Calculated properties

Ca2InBi5 (I4/mmm), neutral In interstitial, 32-atom cell
functional: r²SCAN+D3(BJ)
density of states within about 0.4 eV of the Fermi level: 0.451 states/eV per atom

Ga2TeSe (P-6m2), neutral Ga vacancy (next to 1 Ga and 3 Se), 32-atom cell, from the pure elements
functional: DFT (LDA)
remark: doubtful: it includes the strain energy of another functional's geometry
formation energy: 2.65 eV

Ag₈P (I4/mmm), neutral native P interstitial, 27-site supercell
functional: DFT-PBEsol
density of states within about 0.4 eV of the Fermi level: 0.273 states/eV per atom

FrLiHgS₂ (I-4m2), In incorporated on the Hg sublattice, 11.1% In-doped
functional: DFT-HSE06
remark: doubtful: the k-mesh, or the interpolation on it, may be too coarse
calculated widest gap near the Fermi level: 1.750 eV
net spin moment of the cell: 1 μB
largest spin moment on one atom: 0.034 μB

AgCdAlTe₃(0 1 0) surface (Cm), t_film = 6.6 Å
functional: r²SCAN+D4
electron affinity: 4.09 eV

Mg4Co (C2/c), Ni substituting for Co, 1 in 6
functional: MS-PBEl
density of states within about 0.4 eV of the Fermi level: 0.443 states/eV per atom
spin polarisation near the Fermi level: -20.76 %
net spin moment of the cell: 5.653 μB
largest spin moment on one atom: 1.315 μB

MgSc2In (Cmcm)
functional: DFT-r2SCAN
lattice constant a: 6.751 Å
lattice constant b: 10.43 Å
lattice constant c: 5.094 Å

Ga6PAs5 (C2)
functional: DFT-PBEsol
bulk modulus: 72 GPa

YIr₂O₆ (P-31m)
functional: r²SCAN+SOC
remark: not the ground state
largest spin moment on one atom: 0.772 μB
largest orbital moment on one atom, in size: 0.217 μB

Ba2BiSbO6 (C2/m)
functional: OFR2
remark: doubtful: it includes the strain energy of another functional's geometry
formation energy: -2.14 eV per atom

ScAl₃N₄ (Amm2), C incorporated on the N sublattice (next to 4 Al), 1/32 substitution
functional: DFT-HSE06
lattice constant a: 3.165 Å
lattice constant b: 6.403 Å
lattice constant c: 9.037 Å
mean distance from the doped site to its 4 nearest neighbours: 2.053 Å
change in volume per atom: 0.592 %

NaLi₂Sb (Fm-3m), neutral Sb-site vacancy, supercell size: 32 atoms, reference: pure elements
functional: DFT-HSE06
remark: doubtful: it includes the strain energy of another functional's geometry
formation energy: 4.17 eV